reaction TiCp2* + H* → Ti(Cp)* + CpH* on Al-terminated Al3Ti(110) by optB88-vdW//rev-vdW-DF2 (remark: this method puts whole depositions too far uphill; a bond is so stretched that an adsorbate may be little more than its pieces) => reaction energy with each species adsorbed separately -0.33 eV